Calculated properties

crystal & case & method & remark & result \\
\hline
amorphous In-Ga-Zn-O (In:Ga:Zn = 10:1:1) & In atom (neighbours O at 2.01, 2.05, 2.08, 2.26 and 2.34 Å; nearest metal In at 3.27 Å; 2.51 Å from the defect) at an O vacancy (charge +2; the missing O was bonded to 3 In and 1 Zn; nearest metals In at 2.5 Å, In at 2.5 Å, In at 2.6 Å, Zn at 2.7 Å and In at 3.3 Å) & r2SCAN ΔSCF & not checked against measurements; a learned potential made the glass; without the cell's charged background, about 0.2 eV higher per unit of positive charge & core-level In 3d binding-energy shift (relative to its element's mean in the defect-free film) 0.19 eV \\
Si4O5N2 on Si(001) & Si dangling bond (backed by three Si, a centre of the Pb family) near the interface, 0.9 Å into the Si from interface 1, total charge +1, reaction: Si-H → bare Si + H in a nearby bond & HSE06 hybrid DFT & one path at one site in one model; this method missed its lab check & energy of the transition state relative to the neutral passivated site alone and a hole at the valence edge of Si 2.10 eV \\
an isolated pair of neutral Fe and Cs atoms & lowest electronic state found, the interaction energy over the bare nuclei's repulsion & scalar-relativistic r2SCAN & not checked against measurements & screening function (1.3 Å apart) 0.00261; screening function (1.4 Å apart) 0.00181; screening function (1.5 Å apart) 0.00125; screening function (1.6 Å apart) 0.000852; screening function (1.8 Å apart) 0.000399; screening function (2 Å apart) 0.000177 \\
fluorinated monoclinic ZrO2(-111), with 18.0 F per nm² & etch step *ZrF4 + *O + HF(g) + H2O(g) → *ZrF4-F + *O-H + H2O(g) (HF splitting its H-F bond over ZrF4 and O, with H2O as the proton's relay), at a site with one Zr that starts bonded to O at 1.97, O at 1.99, O at 2.24, F at 2.02, F at 2.07, F at 2.16 and F at 2.36 Å, 1.33 nm² cell & rev-vdW-DF2//r2SCAN+rVV10 & not checked against measurements; an adsorbed atom ends beneath the surface; other bonds change too; the surface is metastable, as it has a lower form & reaction energy (from the separated reactants to the separated products, at the best site found) 0.15 eV \\